First-principles data

LiAuZn2Ge (lithium gold zinc germanide) [#107] | HSE06 hybrid DFT | calculated VBM–CBM gap: 0.00 eV
intermetallic Cu3Fe2Co [#6], at 4 GPa | r2SCAN meta-GGA | mean density of states in a window of roughly ±0.2 eV centred on EF: 0.525 states/eV per atom | degree of spin polarisation around EF: -43.85 % | largest on-site spin moment: 2.740 μ_B
LiZn2ScO4 (lithium zinc scandium oxide) [#82] | rigid-ion Morse (force field) | volume: 12.3 A^3/atom
Fr3KBr4 (francium potassium bromide) [#65] | PET-MAD-S 1.6 (machine-learned potential) (remark: doubtful: it relaxed to a cell whose proportions differ from the given one's by over 8%; without LO-TO splitting) | highest Γ-point phonon frequency: 87 cm⁻¹
ordered PtS0.6Se1.2Te0.2 [#156] | N12 (remark: doubtful: it includes the strain energy of another functional's geometry) | heat of formation: -0.27 eV atom⁻¹
intermetallic Ti2FePd9 [#123] | HSE12s | net magnetic moment μ: 0.39 μB/atom
Yb3InC (ytterbium indium carbide) [#221] | r2SCAN meta-GGA (remark: doubtful: two programs disagree under PBEsol) | volume: 24.7 A^3/atom
Lu2Mo2C3 (lutetium molybdenum carbide) [#12], -1.5% biaxial strain in the (001) plane | r2SCAN meta-GGA | mean density of states in a window of roughly ±0.2 eV centred on EF: 0.288 states/eV per atom | ΔE vs. the undeformed cell: 7.875 meV atom⁻¹ | mean in-plane normal stress in the tension-positive convention: -5.754 GPa
ordered Ta0.5Nb0.5Pd3 [#187], +1% biaxial strain in the (11-20) plane | r2SCAN meta-GGA | mean density of states in a window of roughly ±0.2 eV centred on EF: 0.486 states/eV per atom | ΔE vs. the undeformed cell: 3.639 meV atom⁻¹ | mean in-plane normal stress in the tension-positive convention: 3.811 GPa
Ga7N2As3Sb2 [#160], at 2 GPa | r²SCAN+rVV10 | volume: 20.2 A^3/atom
intermetallic RuCuCo [#25] | LDA (VWN) | net magnetic moment μ: 0.50 μB/atom
B4NP2Sb [Pmm2] | HSE06 hybrid DFT (remark: doubtful: it includes the strain energy of another functional's geometry) | heat of formation: 0.10 eV atom⁻¹